{"compound": "La3Mg2In3", "space_group": "#71", "method": "r²SCAN", "partial DOS of La 5d states at E_F per eV and La atom": 0.81, "partial DOS of La 4f states at E_F per eV and La atom": 0.099, "partial DOS of In 5s states at E_F per eV and In atom": 0.038, "partial DOS of In 5p states at E_F per eV and In atom": 0.30}
{"compound": "V5Sn", "space_group": "#65", "method": "r²SCAN", "partial DOS of V 3d states at E_F per eV and V atom": 1.01, "partial DOS of Sn 5s states at E_F per eV and Sn atom": 0.010, "partial DOS of Sn 5p states at E_F per eV and Sn atom": 0.091}
{"compound": "V3W4Mo", "space_group": "#123", "method": "r²SCAN", "partial DOS of V 3d states at E_F per eV and V atom": 0.56, "partial DOS of W 5d states at E_F per eV and W atom": 0.36, "partial DOS of Mo 4d states at E_F per eV and Mo atom": 0.27}
{"compound": "Ir2Te3", "space_group": "#60", "method": "r²SCAN", "partial DOS of Ir 5d states at E_F per eV and Ir atom": 0.085, "partial DOS of Te 5s states at E_F per eV and Te atom": 0.012, "partial DOS of Te 5p states at E_F per eV and Te atom": 0.037}